Calculated properties

Q: What does r2SCAN+rVV10 give for monoclinic IrO(AsO4) (space group C2/c, #15)?
A: The magnetic moment is 0.0 μB per atom.

Task: estimate the r2SCAN+rVV10 result for triclinic FeIn2SiSe6 (space group P-1, #2).
Answer: formation energy -0.5 eV per atom

Task: estimate the r2SCAN meta-GGA result for hexagonal La6Gd2O11 (space group P6_3mc, #186).
Answer: lead of parallel spins over the best other order -40 meV per magnetic atom

Q: What does r2SCAN+rVV10 give for tetragonal LiCuAl2Te4 (space group I-4, #82)?
A: The bulk modulus is 44 GPa.

Task: estimate the r2SCAN meta-GGA result for orthorhombic Sr3HfO5 (space group Pnma, #62).
Answer: density 6.04 g/cm³, energy above competing phases 45 meV/atom and cohesive energy 6.19 eV/atom

Task: estimate the r2SCAN meta-GGA result for V2RuAg (space group I-4m2).
Answer: largest atomic moment 1.74 μB, magnetisation 0.00 T and size of the spin polarisation at Fermi level 0.00 %

Task: estimate the r2SCAN meta-GGA result for monoclinic Zr2TiO6 (space group C2/c, #15).
Answer: shear modulus 43 GPa and Young's modulus 120 GPa

Q: What does r2SCAN+rVV10 give for Hf2Ni3As3 (space group Pnma) (no spin)?
A: The density is 10.58 g/cm³, the cohesive energy is 5.39 eV/atom and the states at Fermi level is 0.508 per eV per atom.

Q: What does r2SCAN meta-GGA give for Cr3CoNiGeC (space group F-43m)?
A: The density is 7.51 g/cm³, the energy above competing phases is 35 meV/atom, the cohesive energy is 4.54 eV/atom and the states at Fermi level is 0.45 per eV per atom.

Q: What does r2SCAN+rVV10 give for monoclinic Ru3P4 (space group C2/m, #12)?
A: The largest atomic moment is 0.24 μB, the magnetisation is 0.00 T and the size of the spin polarisation at Fermi level is 7 %.

Q: What does HSE06 hybrid DFT give for tetragonal SrMn2N2 (space group I4/mmm, #139)?
A: The calculated band gap is 1.6 eV.

Q: What does r2SCAN meta-GGA give for orthorhombic CaNb2S6 (space group Pbcn, #60)?
A: The formation energy is -1.3 eV per atom.

Task: estimate the r2SCAN meta-GGA result for Co6InN3 (space group Pmmm).
Answer: volume 11 Å³ per atom

Q: What does a fit to the RPA's screening (on r2SCAN's bands) give for ilmenite AgSbO3?
A: The inverse range of the screening is 1.41 Å⁻¹.

Q: What does r2SCAN meta-GGA give for Sc2ZrAl (space group P4/mmm)?
A: The shear modulus is 47 GPa and the Young's modulus is 117 GPa.

Task: estimate the the RPA on formation and cohesion (on r2SCAN's orbitals) result for orthorhombic YNi2 (space group Cmcm, #63).
Answer: cohesive energy by the RPA 4.64 eV per atom and formation energy by the RPA -0.37 eV per atom

Q: What does r2SCAN+U+rVV10 give for trigonal Ni16O15(OH)2 (space group P-3m1, #164)?
A: The exfoliation energy is 46.0 meV/Å².

Task: estimate the r2SCAN+U result for monoclinic IrV2O5 (space group C2/c, #15).
Answer: magnetic moment 0.4 μB per atom

Task: estimate the HSE06 hybrid DFT result for tetragonal ScOsO4 (space group I-4m2, #119).
Answer: calculated band gap 1.8 eV

Task: estimate the r2SCAN+rVV10 result for trigonal NbO(SeO3)F (space group P3_1, #144).
Answer: calculated least direct gap 3.59 eV

Q: What does r2SCAN+rVV10 give for monoclinic Nd2Pd3Sb4 (space group P2_1/m, #11)?
A: The formation energy is -0.9 eV per atom.

Task: estimate the r2SCAN+rVV10 result for orthorhombic NbVS4 (space group Pmma, #51) (remark: the magnetic order is undecided).
Answer: largest atomic moment 1.06 μB, magnetisation 0.18 T, size of the spin polarisation at Fermi level 61 % and lead of parallel spins over the best other order -1 meV per magnetic atom

Task: estimate the r2SCAN meta-GGA result for hexagonal CrRu3 (space group P6_3/mmc, #194).
Answer: formation energy 0.0 eV per atom

Task: estimate the DFT (HSE06) result for rhombohedral PbNiO3 (space group R-3, #148) (start: HSE06).
Answer: band gap of the HSE06 run from which G0W0 starts 1.16 eV